Computed values

At the GGA-PBEsol level, interstitial F in a stack of amorphous HfO2 between Ru(0001) electrodes (2.7 Å inside the electrode from interface 1, 10.5×10¹³ per cm²) (remark: one site in one model; not checked against measurements) shows a formation energy with the electron reservoir at the electrode Fermi level and F₂ molecules as the atomic reservoir of 3.03 eV.
At the LAK level, the Y_Hf defect in a Mo(110)/monoclinic HfO₂(010)/Mo(110) capacitor (O excess of 5.6 nm⁻²) (within the monoclinic HfO₂ layer, d = 3.0 Å from the electrode's outermost plane, interface 1, 7 O neighbours, 9.4×10¹³ cm^-2) (remark: one site in one model; includes another atom's leaving its site; not checked against measurements) shows a formation energy at the electrode's Fermi level (against hcp Y and hcp Hf) of 0.03 eV.
According to r²SCAN, substitutional H at the O site in an amorphous Al₂O₃ stack between TiN(001) electrodes with 5.2 extra O/nm² (1.8 angstrom from the electrode's outer atomic plane at interface no. 1, bonding partners 2 Al and 1 Ti, 8.6×10¹³ per square centimetre) (remark: one site in one model; not checked against measurements) has an E_f at the electrode's EF (H₂ and O₂ molecule references) of 4.72 eV.
According to LAK, a V_O defect in the TiN(001)–m-HfO₂(010)–TiN(001) sandwich (within the monoclinic HfO₂ layer, d = 6.5 Å from the electrode's outermost plane, interface 1, 3 Hf neighbours, 9.4×10¹³ cm^-2) (remark: one site in one model; not checked against measurements) has a formation energy with the electron reservoir at the electrode Fermi level and O₂ molecules as the atomic reservoir of 6.50 eV, a scavenging reaction energy, this site's O to an inner N site of the electrode with the N pushed interface-ward or into the interface, negative if favorable of 6.76 eV, an E_scav(O), this site → pre-existing V_N in the electrode (negative = exothermic) of 2.06 eV and a ΔE for O transfer from this site to the nearest interface (negative = exothermic) of -0.04 eV.
At the r²SCAN level, F-for-C substitution in a monoclinic HfO₂(001) stack with Ti₃AlC(001) electrodes on both sides (2.1 angstrom beneath interface no. 1 within the electrode, bonding partners 6 Ti, 7.5×10¹³ per square centimetre) (remark: one site in one model; includes a wider rearrangement of the stack; far spins add noise; not checked against measurements) shows a formation energy at the electrode's Fermi level (against F2 molecules and graphite) of -1.41 eV.
At the r²SCAN level, O on N's site in a stack of monoclinic ZrO2(010) between TiN(001) electrodes (in the electrode's outer plane at interface 1, at a site bonded to 5 Ti, 9.2×10¹³ per cm²) (remark: one site in one model; not checked against measurements) shows an E_f at the electrode's EF (O₂ and N₂ molecule references) of -2.23 eV.
At the HSE level, Al in place of Ta in the a-HfO₂ stack between TaN(001) electrodes (at interface 1 in the electrode's terminating plane, bound to 5 N + 1 O, defect density 8.0×10¹³ per cm²) (remark: one site in one model; a hybrid's energy for a metal is a doubtful reference; not checked against measurements) shows a formation energy at the electrode's Fermi level (against fcc Al and bcc Ta) of -0.45 eV.
At the GGA-PBEsol level, the Cl_O substitutional defect in an Pt(111)/amorphous HfO₂/Pt(111) metal-insulator-metal stack (2.1 angstrom from the electrode's outer atomic plane at interface no. 1, bonding partners 2 Hf and 1 Pt, 9.9×10¹³ per square centimetre) (remark: one site in one model; includes another atom's leaving its site; includes a wider rearrangement of the stack; not checked against measurements) shows an E_f at the electrode's EF (Cl₂ and O₂ molecule references) of 1.99 eV.
At the GGA-PBEsol level, B_i in an Mo(110)/a-Al₂O₃/Mo(110) stack (1.6 angstrom from the electrode's outer atomic plane at interface no. 1, 8.9×10¹³ per square centimetre) (remark: one site in one model; includes a wider rearrangement of the stack; not checked against measurements) shows a formation energy at the electrode's Fermi level (against α-rhombohedral B) of -0.33 eV.
At the LAK level, interstitial Cl in a stack of orthorhombic Hf0.5Zr0.5O2 between TiN(111) electrodes with 5.6 more O per nm² (1.5 angstrom from the electrode's outer atomic plane at interface no. 1, 6.3×10¹³ per square centimetre) (remark: one site in one model; the defect moves or rebonds away from this site; not checked against measurements) shows a formation energy with the electron reservoir at the electrode Fermi level and Cl₂ molecules as the atomic reservoir of 0.56 eV.
At the GGA-PBEsol level, Al on Hf's site in a stack of monoclinic HfO2(010) between W(110) electrodes (3.0 Å from the electrode's outer plane at interface 1, at a site bonded to 5 O, 9.4×10¹³ per cm²) (remark: one site in one model; not checked against measurements) shows a ΔHf at the electrode Fermi level vs. fcc Al and hcp Hf of 0.88 eV.
According to r²SCAN, an interstitial F atom in a stack of amorphous SiO₂ between two Ru(0001) electrodes, with 1.1 excess O atoms per nm² (at interface 1, 8.2 Å from the electrode's outer plane, in amorphous SiO₂, 10.5×10¹³ per cm²) (remark: one site in one model; includes another atom's leaving its site; a lone defect's would differ; only one void was searched; not checked against measurements) has a formation energy with the electron reservoir at the electrode Fermi level and F₂ molecules as the atomic reservoir of -2.85 eV.
According to r²SCAN, Al on Hf's site in a stack of amorphous HfO2 and amorphous SiO2 between TiN(001) electrodes with 1.7 more O per nm² (11.1 Å from the electrode's outer plane at interface 1 (with the amorphous HfO2) and 1.1 Å from the boundary between the oxides, in the amorphous HfO2, at a site bonded to 6 O, 8.6×10¹³ per cm²) (remark: one site in one model; includes a wider rearrangement of the stack; a lone defect's would differ; not checked against measurements) has a ΔHf at the electrode Fermi level vs. fcc Al and hcp Hf of 0.44 eV.
According to GGA-PBEsol, an O vacancy in a stack of amorphous Al2O3 between Pt(111) electrodes (2.2 Å from the electrode's outer plane at interface 2, at a site bonded to 2 Al + 1 Pt, 9.9×10¹³ per cm²) (remark: one site in one model; not checked against measurements) has a formation energy with the electron reservoir at the electrode Fermi level and O₂ molecules as the atomic reservoir of 3.61 eV, an O scavenging energy, site to electrode interstitial (negative if favorable) of 4.68 eV and a ΔE for O transfer from this site to the nearest interface (negative = exothermic) of 2.37 eV.
At the LAK level, an O vacancy in a stack of orthorhombic Hf0.5Zr0.5O2 between W(001) electrodes with 6.0 more O per nm² (4.6 Å from the electrode's outer plane at interface 1, in the orthorhombic Hf0.5Zr0.5O2, at a site bonded to 2 Hf + 1 Zr, 7.5×10¹³ per cm²) (remark: one site in one model; not checked against measurements) shows a formation energy with the electron reservoir at the electrode Fermi level and O₂ molecules as the atomic reservoir of 5.85 eV, an O scavenging energy, site to electrode interstitial (negative if favorable) of 6.15 eV and a ΔE for O transfer from this site to the nearest interface (negative = exothermic) of 1.70 eV.
At the LAK level, an nitrogen vacancy in a TiN(001)/a-Ta₂O₅/TiN(001) electrode stack (4.2 angstrom beneath interface no. 1 within the electrode, bonding partners 6 Ti, 8.6×10¹³ per square centimetre) (remark: one site in one model; not checked against measurements) shows a formation energy with the electron reservoir at the electrode Fermi level and N₂ molecules as the atomic reservoir of 2.83 eV.